{"formula": "NiP₂O₆", "sg": "C2/c", "xc": "r2SCAN+U", "electron mass (at 8° from the normal to the bc plane) [m_e]": 47}
{"formula": "Na₃Tm₂ScSe₆", "sg": "C2/m", "xc": "r²SCAN", "electron mass (along b) [m_e]": 0.53, "electron mass (at 6° from a) [m_e]": 0.59, "electron mass (at 6° from the normal to the ab plane) [m_e]": 0.98}
{"formula": "Fr₂NaTiF₆", "sg": "C2/m", "xc": "r2SCAN+U", "electron mass (along b) [m_e]": 36}
{"formula": "Rb₃Sc₃US₈", "sg": "R3̄m", "xc": "r2SCAN+rVV10", "electron mass (in the ab plane) [m_e]": 5.8}